Crystal & Case & Method & Remark & Result \\
\hline
amorphous HfO2 with 6.7 F per nm² & MoO2Cl2 adsorbed on a full inhibitor layer of butanethiol (bound by BuSH + F* → C4H9S* + HF; 4.2 per nm²), less one molecule per cell,, 1.19 nm² cell, gas at 10 Pa & transition-state theory on ωB97M-V//r2SCAN+rVV10 & not checked against measurements; one patch of a glass that a learned potential made; the slab has a lower form; with estimated vibrations & log10 of the equilibrium fractional coverage by the intact molecule at 400 °C, ignoring reactions -6.4 \\
bare (100) face of TiN & reaction C2H5S* → C2H5* + S* at a full inhibitor layer of diethyl disulfide (bound by Et2S2 → 2 C2H5S*; 2.8 per nm²), 1.78 nm² cell & r2SCAN+rVV10 & this method missed its lab check on layers' densities and losses; the products may lie far above their lowest places & reaction energy with products adsorbed 1.30 eV \\
amorphous SiO2 with 4.1 OH per nm² & reaction O-[C3H9Si]* + AlHMe2 → O-AlHMe* + [C3H9Si]Me (AlHMe2 = hydridodimethylaluminium) at a full inhibitor layer of (dimethylamino)trimethylsilane (bound by SiMe3(NMe2) + H* → SiC3H9* + C2H7N; 2.8 per nm²), less one molecule per cell,, 1.45 nm² cell & r2SCAN+rVV10 & not checked against measurements; one patch of a glass that a learned potential made; the slab has a lower form & E$_{TS}$ relative to the separated reactants 0.61 eV; transition-state energy relative to the adsorbed state 1.60 eV; reaction energy from the separated reactants to the adsorbed products -0.48 eV; E(separated products) − E(separated reactants) -0.52 eV \\
bare W(110) & reaction Hf(NMe2)4 → C8H23HfN4* + H* (by C-H scission; Hf(NMe2)4 = tetrakis(dimethylamido)hafnium) at a full inhibitor layer of phenol (bound by phenol → C6H5O* + ½ H2; 2.7 per nm²), less one molecule per cell,, 1.48 nm² cell, gas at 10 Pa & transition-state theory on r2SCAN+rVV10 & not checked against measurements; an unconfirmed saddle; with estimated vibrations & log10 of the rate constant of the reverse reaction in s⁻¹ at 250 °C 1.9; log10 of the reactive sticking coefficient at 250 °C -5.3 \\